Computed values

When splitting of chemisorbed AlH₂ into adsorbed AlH and a hydrogen adatom on Al-terminated RuAl(100) is calculated with RPBE//rev-vdW-DF2, the forward barrier Ea,fwd, referenced to the adsorbed reactant is 0.86 eV.